* ScHfInGa (space group P4mm, No. 99): r2SCAN meta-GGA resistivity times mean free path along worst axis 22.0 ×10⁻¹⁶ Ω m², spin polarisation of current 6 %